Ga3In2As4Sb in R3m
functional: PET-OMat-S+D3(BJ) (machine-learned potential)
ΔEf: -0.15 eV atom⁻¹

SrCaNCl in P6₃mc, no. 186
functional: G0W0+BSE
binding energy E_bind of the lowest momentum-direct exciton: 0.667 eV
energy of the lowest optically active exciton: 3.304 eV
refractive index at 589 nm including excitonic effects: 2.165